formula & space group & method & remark & energy relative to the composition-weighted average of Fe$_{4}$STe$_{3}$ and Fe$_{4}$SeTe$_{3}$ in their I4mm forms [meV/atom] \\
\hline
Fe8SeSTe6 & Amm2 & DFT-LDA & doubtful: it includes the strain energy of another functional's geometry & 1.894 \\